Simulation summary

4H-SiC, Mo-for-Si substitution, 4H, Si(k) site, neutral charge state, 2 unpaired electrons, defect concentration 1×10²⁰ cm⁻³, directionally averaged
functional: PBEsol (partly with r2SCAN force constants) + T-matrix and Boltzmann transport
remark: the same calculation in r2SCAN missed its lab check; leaves out scattering by the defect's spin or reorientation; from a small supercell, whose images affect the defect strongly
lattice thermal conductivity at 300 K with defect scattering from the mass difference only: 183 W/m-K
lattice thermal conductivity at 300 K with defect scattering from force-constant changes only: 231 W/m-K

w-AlN, Ba-for-Al substitution, charge state -1, free-carrier scattering neglected, defect concentration 1 × 10²⁰ cm⁻³, directionally averaged
functional: PBEsol (partly with r2SCAN force constants) + T-matrix and Boltzmann transport
remark: the same calculation in r2SCAN missed its lab check on dopants that give free carriers; the defect's scattering is probably a little low; from a small supercell, whose images affect the defect strongly
κ$_{lat}$ at 300 K with boundary scattering (L = 20 nm): 25.8 W/m-K
κ$_{lat}$ at 300 K with boundary scattering (L = 100 nm): 49.4 W/m-K
κ$_{lat}$ at 300 K with boundary scattering (L = 1000 nm): 68.9 W/m-K